DFT results

* Mo₂SnC [R3m, No. 160]: r²SCAN formation energy from the elements 0.04 eV/atom
* CrRh₃ [Pmmn, No. 59]: r²SCAN (remark: doubtful: it includes the strain energy of another functional's geometry) formation energy from the elements -0.01 eV/atom
* rutile-type SiO₂: r²SCAN formation energy from the elements -2.92 eV/atom; vs expt.: formation enthalpy -874.4 kJ/mol (stishovite, 298 K)
* Ba₂TcO₄ [I4/mmm, No. 139]: PBEsol (remark: doubtful: two programs disagree under PBEsol) formation energy from the elements -2.40 eV/atom
* Ta₄MoS₁₀ [R3m, No. 160]: r²SCAN+rVV10 formation energy from the elements -1.23 eV/atom
* AuAsF₄ [Pmn2₁, No. 31]: PBEsol formation energy from the elements -1.35 eV/atom
* RuRhCo₄ [C2/m, No. 12]: BEEF-vdW (remark: doubtful: it includes the strain energy of another functional's geometry) formation energy from the elements 0.45 eV/atom
* NbMoS₄ [P3̄m1, No. 164]: HSE06 (remark: doubtful: it includes the strain energy of another functional's geometry) formation energy from the elements -1.01 eV/atom
* CrFe₄Ni₃ [C2, No. 5]: r²SCAN (remark: doubtful) formation energy from the elements 0.04 eV/atom
* YScAu2Ge2 [P3m1]: RPA@r²SCAN formation energy from the elements -0.80 eV/atom
* Rb₂In₂PbSn [P4mm, No. 99]: PBEsol+D3 (remark: doubtful: it includes the strain energy of another functional's geometry) formation energy from the elements -0.24 eV/atom
* Ga₅B₃N₇P [P3m1, No. 156]: HSE06 (remark: doubtful: it includes the strain energy of another functional's geometry) formation energy from the elements -0.30 eV/atom
* AgScS₂ [P3m1, No. 156]: r²SCAN+rVV10 formation energy from the elements -1.49 eV/atom
* Ag₅Al₂ [P1̄, No. 2]: HSE06 (remark: doubtful: it includes the strain energy of another functional's geometry) formation energy from the elements -0.05 eV/atom
* NiAu₆In₂ [C2/m, No. 12]: BLYP (remark: doubtful: it includes the strain energy of another functional's geometry) formation energy from the elements 0.08 eV/atom
* Ba₂SrTi₃O₉ [Amm2, No. 38]: LDA (remark: doubtful: it includes the strain energy of another functional's geometry) formation energy from the elements -3.57 eV/atom
* C₅H₉Br₄Hg₂NO₂ [P1, No. 1]: rVV10 (remark: doubtful: the cell isn't fully relaxed) formation energy from the elements -0.49 eV/atom
* MgTiF6 [Fm-3m]: HSE06 (remark: doubtful: it includes the strain energy of another functional's geometry) formation energy from the elements -3.67 eV/atom
* Fe₅Co₂Ni [R3m, No. 160]: MACE-MPA-0 (machine-learned potential) formation energy from the elements 0.02 eV/atom
* C6H7FO3 [P1]: r²SCAN (remark: doubtful: it includes the strain energy of another functional's geometry) formation energy from the elements -0.40 eV/atom
* PCl2 [P-1]: PET-OMAD-S+D3(BJ) (machine-learned potential) formation energy from the elements -0.64 eV/atom
* YAg₃Sb₂ [P3̄m1, No. 164]: PBEsol formation energy from the elements -0.35 eV/atom
* C₆H₁₄N₄O₄Te₂ [P1̄, No. 2]: PBEsol+D3(BJ) (remark: doubtful: it includes the strain energy of another functional's geometry) formation energy from the elements -0.38 eV/atom
* PbWF₆ [I4/m, No. 87]: PBEsol formation energy from the elements -2.24 eV/atom